Computed values

Compound; Space group; System; Functional; Result; expt.
Zn₂MgTe₃; #36; -; DFT-PBEsol; "volumetric mass density 5.009 g/cm3; mean nearest-neighbor separation 2.657 angstrom; cell length a 13.14 angstrom; unit-cell edge length b 7.581 angstrom; cell length c 7.161 angstrom; average distance from Zn to its 4 nearest neighbors 2.633 angstrom"; -
PdZr₂Si₂; #71; -; DFT-r2SCAN; "volumetric mass density 6.746 g/cm3; mean nearest-neighbor separation 2.557 angstrom; cell length a 3.808 angstrom; unit-cell edge length b 5.406 angstrom; cell length c 8.250 angstrom; mean distance d_avg of the 4 nearest atoms from the Pd site 2.435 angstrom"; -
BiIn; #136; -; DFT-PBEsol; "volumetric mass density 6.699 g/cm3; mean nearest-neighbor separation 2.900 angstrom; cell length a 8.205 angstrom; cell length c 4.769 angstrom; mean distance d_avg of the 4 nearest atoms from the Bi site 2.918 angstrom"; -
MgHgBeSe₃; #44; -; DFT-HSE06; "volumetric mass density 5.457 g/cm3; mean nearest-neighbor separation 2.442 angstrom; cell length a 3.997 angstrom; unit-cell edge length b 4.023 angstrom; cell length c 17.82 angstrom; mean distance d_avg of the 4 nearest atoms from the Mg site 2.551 angstrom"; -
MgBaSeS; #25; -; DFT-HSE06; "volumetric mass density 4.172 g/cm3; mean nearest-neighbor separation 2.705 angstrom; cell length a 4.315 angstrom; unit-cell edge length b 5.173 angstrom; cell length c 9.722 angstrom; average distance between each S atom and its closest neighbour 2.548 angstrom"; -
Zn₃SeTe₂; #156; -; DFT-r2SCAN; "volumetric mass density 5.518 g/cm3; mean nearest-neighbor separation 2.548 angstrom; cell length a 4.224 angstrom; cell length c 10.33 angstrom; mean distance d_avg of the 4 nearest atoms from the Zn site 2.587 angstrom"; -
Ni₆Ru₃WMo₂; #12; -; DFT-r2SCAN; "volumetric mass density 11.46 g/cm3; mean nearest-neighbor separation 2.561 angstrom; cell length a 9.137 angstrom; unit-cell edge length b 5.135 angstrom; cell length c 6.373 angstrom; conventional unit cell angle β 92.21 deg"; -
GaAgCaTe₃; #8; -; DFT-r2SCAN; "volumetric mass density 4.755 g/cm3; mean nearest-neighbor separation 2.721 angstrom; cell length a 15.21 angstrom; unit-cell edge length b 4.521 angstrom; cell length c 6.776 angstrom; conventional unit cell angle β 115.9 deg"; -
Ga2AlB2Sb5; R3m; -; DFT-r2SCAN; "volumetric mass density 5.393 g/cm3; mean nearest-neighbor separation 2.446 angstrom; cell length a 4.093 angstrom; cell length c 50.73 angstrom; d_avg (Sb site to first-shell neighbours) 2.512 angstrom"; -
SnAlO₃; #162; -; DFT-r2SCAN; "volumetric mass density 4.659 g/cm3; mean nearest-neighbor separation 1.912 angstrom; cell length a 4.969 angstrom; cell length c 6.458 angstrom; mean distance d_avg of the 3 nearest atoms from the Sn site 1.973 angstrom"; -
cubic AlN; #216; -2% uniaxial strain along [110]; DFT-r2SCAN; "volumetric mass density 3.300 g/cm3; mean nearest-neighbor separation 1.881 angstrom; shortest N nearest-neighbour distance 1.881 angstrom; longest N–X distance (X = first-shell neighbor) 1.890 angstrom; mean ε_trans 0.445 %"; unstrained AlN (P63mc): density 3.255 g/cm³ (ceramic, 98-99.8% purity)
In2HfO5; Cmcm; -; DFT-r2SCAN; "volumetric mass density 7.094 g/cm3; mean nearest-neighbor separation 2.059 angstrom; cell length a 3.955 angstrom; unit-cell edge length b 10.76 angstrom; cell length c 10.74 angstrom; mean distance d_avg of the 6 nearest atoms from the Hf site 2.103 angstrom"; -
Ti₂BaO₅; #59; -; DFT-PBEsol; "volumetric mass density 4.391 g/cm3; mean nearest-neighbor separation 1.919 angstrom; cell length a 3.795 angstrom; unit-cell edge length b 11.37 angstrom; cell length c 5.490 angstrom; mean distance d_avg of the 8 nearest atoms from the Ba site 2.737 angstrom"; Ti2BaO5 (monoclinic, C2): density 5.2 g/cm³ (single crystal)
SnMo₃; #123; -; DFT-PBEsol; "volumetric mass density 10.33 g/cm3; mean nearest-neighbor separation 2.772 angstrom; cell length a 4.422 angstrom; cell length c 3.342 angstrom; mean distance d_avg of the 12 nearest atoms from the Mo site 2.890 angstrom"; -
NiHfTi₂; #123; -; DFT-PBEsol; "volumetric mass density 8.705 g/cm3; mean nearest-neighbor separation 2.679 angstrom; cell length a 3.024 angstrom; cell length c 6.945 angstrom; mean distance d_avg of the 14 nearest atoms from the Hf site 3.034 angstrom"; -
Mg₄Te₃O; #215; -; DFT-r2SCAN; "volumetric mass density 3.912 g/cm3; mean nearest-neighbor separation 2.344 angstrom; cell length a 5.949 angstrom; d_avg (Mg site to first-shell neighbours) 2.082 angstrom"; -